{"formula": "LaAg3Zn2", "sg": "P63/mmc", "case": "Zr substituting for La, 1 in 6", "xc": "GGA-PBEsol", "density of states within about 0.4 eV of the Fermi level [states/eV per atom]": 0.458}
{"formula": "CaPt2AuO6", "sg": "C2/m", "case": "N substituting for O (3-fold site), 1 in 18", "xc": "HSE", "density of states within about 0.4 eV of the Fermi level [states/eV per atom]": 0.142}
{"formula": "Ba2FeBiO6", "sg": "I4/mmm", "case": "neutral interstitial H (H_i), 30-atom simulation cell", "xc": "vdW-DF2", "remark": "not the ground state", "density of states within about 0.4 eV of the Fermi level [states/eV per atom]": 0.372, "spin polarisation near the Fermi level [%]": -79.08, "net spin moment of the cell [μB]": 7.959, "largest spin moment on one atom [μB]": 2.306}
{"formula": "Hf3Ta2C5", "sg": "C2/m", "case": "neutral C vacancy (V_C) (site 2 of 3), 30-atom simulation cell", "xc": "r²SCAN", "density of states within about 0.4 eV of the Fermi level [states/eV per atom]": 0.231}
{"formula": "1T-NbS2", "sg": "P-3m1", "case": "Ru substituting for Nb, 1 in 9", "xc": "MN12-L", "density of states within about 0.4 eV of the Fermi level [states/eV per atom]": 0.397}
{"formula": "RuCo3Ge3Si", "sg": "R3", "case": "neutral Si-on-Ru antisite (Si_Ru), 32-atom simulation cell", "xc": "BEEF-vdW", "density of states within about 0.4 eV of the Fermi level [states/eV per atom]": 0.516, "net spin moment of the cell [μB]": 0.002, "largest spin moment on one atom [μB]": 0.001}
{"formula": "Ba3LaSn2O9", "sg": "P-3m1", "xc": "r²SCAN", "density of states within about 0.4 eV of the Fermi level [states/eV per atom]": 0.690}
{"formula": "Co4Ga3Sn", "sg": "R-3m", "xc": "r²SCAN+rVV10", "density of states within about 0.4 eV of the Fermi level [states/eV per atom]": 0.412, "spin polarisation near the Fermi level [%]": 8.52, "largest spin moment on one atom [μB]": 0.837}
{"formula": "Au5Ni4", "sg": "I4/mmm", "xc": "r²SCAN", "density of states within about 0.4 eV of the Fermi level [states/eV per atom]": 0.964, "spin polarisation near the Fermi level [%]": -63.65, "largest spin moment on one atom [μB]": 0.567}
{"formula": "HfCoAl2", "sg": "P4/mmm", "case": "neutral B interstitial, 32-atom cell", "xc": "r²SCAN", "density of states within about 0.4 eV of the Fermi level [states/eV per atom]": 0.474, "largest spin moment on one atom [μB]": 0.818}
{"formula": "Rh4InSe8", "sg": "I-4m2", "case": "Cl-for-Se substitution (Cl_Se) (4-fold site), 1 out of 16", "xc": "HSE", "density of states within about 0.4 eV of the Fermi level [states/eV per atom]": 0.370}
{"formula": "Ti2Te3", "sg": "R-3", "case": "neutral Te-on-Ti antisite (Te_Ti) (7-fold site), 30-atom simulation cell", "xc": "MS0", "density of states within about 0.4 eV of the Fermi level [states/eV per atom]": 0.702}
{"formula": "gamma-Fe", "case": "substitutional Cd dopant (Cd_Fe), 1 out of 27", "xc": "HSE", "density of states within about 0.4 eV of the Fermi level [states/eV per atom]": 0.551, "spin polarisation near the Fermi level [%]": -53.35, "net spin moment of the cell [μB]": 77.52, "largest spin moment on one atom [μB]": 3.142}
{"formula": "Ca2HfIr3", "sg": "P63/mmc", "case": "neutral Hf-on-Ir antisite (Hf_Ir), 36-atom simulation cell", "xc": "TM", "density of states within about 0.4 eV of the Fermi level [states/eV per atom]": 0.625}
{"formula": "Rh4CuAl3", "sg": "Pmmm", "xc": "GGA-PBEsol", "density of states within about 0.4 eV of the Fermi level [states/eV per atom]": 0.409}
{"formula": "Fe8Ga", "sg": "Immm", "xc": "HISS", "density of states within about 0.4 eV of the Fermi level [states/eV per atom]": 0.267, "spin polarisation near the Fermi level [%]": -29.91, "largest spin moment on one atom [μB]": 2.980}